According to r2SCAN+rVV10 shifted to the HSE06 gap, CuSr$_{2}$O$_{2}$IBr (space group #107) has a computed onset above band gap of 0.07 eV, an onset of direct absorption at 10 per μm of 2.72 eV, a direct absorption at 589 nm of 0.00 per μm and an efficiency of an ideal solar cell 0.5 μm thick by direct absorption of 11.1 %. At the r2SCAN+rVV10 shifted to the HSE06 gap level, PrH$_{2}$Cl (space group #166) (remark: 4f levels left out) shows a computed onset above band gap of 0.10 eV, an onset of direct absorption at 10 per μm of 2.77 eV, a direct absorption at 589 nm of 0.00 per μm and an efficiency of an ideal solar cell 0.5 μm thick by direct absorption of 8.1 %. According to r2SCAN+rVV10 shifted to the HSE06 gap, CuScTe2 (space group C2/m) has a computed onset above band gap of 0.54 eV, an onset of direct absorption at 10 per μm of 1.60 eV, a direct absorption at 589 nm of 35 per μm and an efficiency of an ideal solar cell 0.5 μm thick by direct absorption of 16.7 %. According to r2SCAN+rVV10 shifted to the HSE06 gap, Gd$_{3}$CBr$_{5}$ (space group #2) has a computed onset above band gap of 0.11 eV, an onset of direct absorption at 10 per μm of 2.41 eV, a direct absorption at 589 nm of 4.8 per μm and an efficiency of an ideal solar cell 0.5 μm thick by direct absorption of 28.3 %. At the r2SCAN+U+rVV10 shifted to the HSE06 gap level, MoTl$_{2}$Br$_{4}$Cl$_{2}$ (space group #12) shows a computed onset above band gap of 0.76 eV, an onset of direct absorption at 10 per μm of 2.06 eV, a direct absorption at 589 nm of 12 per μm and an efficiency of an ideal solar cell 0.5 μm thick by direct absorption of 14.0 %. According to r2SCAN+rVV10 shifted to the HSE06 gap, TaC2H6TeCl5 (space group Cmc21) has a computed onset above band gap of 0.10 eV, an onset of direct absorption at 10 per μm of 2.91 eV, a direct absorption at 589 nm of 0.00 per μm and an efficiency of an ideal solar cell 0.5 μm thick by direct absorption of 6.2 %. According to r2SCAN+rVV10 shifted to the HSE06 gap, CdPSe2S (space group C2/m) has a computed onset above band gap of 0.82 eV, an onset of direct absorption at 10 per μm of 3.50 eV, a direct absorption at 589 nm of 0.00 per μm and an efficiency of an ideal solar cell 0.5 μm thick by direct absorption of 3.0 %. According to r2SCAN shifted to the HSE06 gap, ZrMnMgS$_{4}$ (space group #74) has a computed onset above band gap of 1.06 eV, an onset of direct absorption at 10 per μm of 2.32 eV, a direct absorption at 589 nm of 1.2 per μm and an efficiency of an ideal solar cell 0.5 μm thick by direct absorption of 10.9 %. At the r2SCAN+rVV10 shifted to the HSE06 gap level, GaGeAsS (space group P3m1) shows a computed onset above band gap of 0.14 eV, an onset of direct absorption at 10 per μm of 2.70 eV, a direct absorption at 589 nm of 2.2 per μm and an efficiency of an ideal solar cell 0.5 μm thick by direct absorption of 25.3 %. According to r2SCAN+rVV10 shifted to the HSE06 gap, ZrS$_{2}$Br$_{2}$ (space group #2) has a computed onset above band gap of 0.09 eV, an onset of direct absorption at 10 per μm of 3.70 eV, a direct absorption at 589 nm of 0.00 per μm and an efficiency of an ideal solar cell 0.5 μm thick by direct absorption of 13.7 %. According to r2SCAN+rVV10 shifted to the HSE06 gap, UAuTlS$_{3}$ (space group #63) has a computed onset above band gap of 0.08 eV, an onset of direct absorption at 10 per μm of 2.67 eV, a direct absorption at 589 nm of 1.1 per μm and an efficiency of an ideal solar cell 0.5 μm thick by direct absorption of 26.4 %. At the r2SCAN shifted to the HSE06 gap level, PuNpLa$_{2}$N$_{6}$ (space group #14) shows a computed onset above band gap of 0.14 eV, an onset of direct absorption at 10 per μm of 2.60 eV, a direct absorption at 589 nm of 0.27 per μm and an efficiency of an ideal solar cell 0.5 μm thick by direct absorption of 18.0 %. According to r2SCAN+rVV10 shifted to the HSE06 gap, Sr$_{4}$AsI$_{5}$ (space group #12) has a computed onset above band gap of 0.05 eV, an onset of direct absorption at 10 per μm of 3.32 eV, a direct absorption at 589 nm of 0.00 per μm and an efficiency of an ideal solar cell 0.5 μm thick by direct absorption of 9.0 %. According to r2SCAN+U shifted to the HSE06 gap, PdCoMgO$_{4}$ (space group #74) has a computed onset above band gap of 0.63 eV, an onset of direct absorption at 10 per μm of 2.33 eV, a direct absorption at 589 nm of 6.3 per μm and an efficiency of an ideal solar cell 0.5 μm thick by direct absorption of 15.4 %. At the r2SCAN shifted to the HSE06 gap level, CsPuWO6 (space group Imma, no. 74) shows a computed onset above band gap of 0.21 eV, an onset of direct absorption at 10 per μm of 3.01 eV, a direct absorption at 589 nm of 0.00 per μm and an efficiency of an ideal solar cell 0.5 μm thick by direct absorption of 11.1 %. According to r2SCAN+U shifted to the HSE06 gap, Co$_{2}$Mn$_{3}$SnP$_{6}$O$_{24}$ (space group #1) has a computed onset above band gap of 0.85 eV, an onset of direct absorption at 10 per μm of 3.16 eV, a direct absorption at 589 nm of 0.00 per μm and an efficiency of an ideal solar cell 0.5 μm thick by direct absorption of 4.5 %.